Q: What does r²SCAN on HSE06 geometries give for interstitial Al in alpha-Al2O3 [R-3c] (charge -2, spin 1/2, about C3 symmetry, nucleus: Al with 3 O at 1.81 Å and 1 Al at 2.25 Å, 4.67 Å from the atom with the most spin) (remark: the state is in doubt; the isotropic part lacks core polarization)?
A: The ²⁷Al Fermi contact coupling A_iso is 13.8 MHz and the axial hyperfine coupling constant b of ²⁷Al with A∥ = a + 2b is 1.17 MHz.

Task: estimate the DFT-HSE06 result for the point defect Cᵢ in w-aluminum nitride (charge +1, spin 1/2, about Cs symmetry, nucleus: Al with 4 N at 1.85 to 1.91 Å, 1.91 Å from the atom with the most spin) (remark: the isotropic part lacks core polarization).
Answer: ²⁷Al Fermi contact coupling A_iso -5.84 MHz and axial hyperfine coupling constant b of ²⁷Al with A∥ = a + 2b -0.70 MHz